According to r2SCAN with HSE06's shift, Ga₂O₃-SnO₂-ZnO glass (molar ratio 24.2:48.4:27.3) (remark: a learned potential made the glass) has an index of refraction at 633 nm of 2.007.